Calculated properties

When holes in K4Na2TeO6 (P21/c) is calculated with r²SCAN + SOC (remark: The holes are so heavy that they may hop rather than move in bands, which the calculation assumes), the highest power factor over relaxation time (300 K) is 6.1 ×10¹⁰ W/(m K² s), the highest power factor over relaxation time (600 K) is 5.4 ×10¹⁰ W/(m K² s) and the highest power factor over relaxation time (900 K) is 4.5 ×10¹⁰ W/(m K² s). We ran r²SCAN + SOC on hole-type charge carriers in Sn$_3$Bi$_2$Se$_6$ (No. 166) (remark: The undoped crystal's own electrons and holes change the coefficient by 10 μV/K or more up to 10¹⁹ per cm³ at 300 K, up to 10²⁰ at 600 K and up to 10²⁰ at 900 K, and the second set's often at heavier doping and lower temperature too. Those values hang on the overlap, and on giving electrons and holes the same relaxation time. r2SCAN can close a real gap. HSE06 gives these bands a gap of 0.06 eV) and found that its highest power factor over relaxation time (300 K) is 20 ×10¹⁰ W/(m K² s), its highest power factor over relaxation time (600 K) is 35 ×10¹⁰ W/(m K² s) and its highest power factor over relaxation time (900 K) is 41 ×10¹⁰ W/(m K² s).